Simulation summary

| crystal | symmetry | method | density of states N(E) averaged over approximately EF ± 0.4 eV [states/eV per atom] |
|---|---|---|---|
| CdPtRh2O6 | Cmmm | GGA-PBEsol | 0.623 |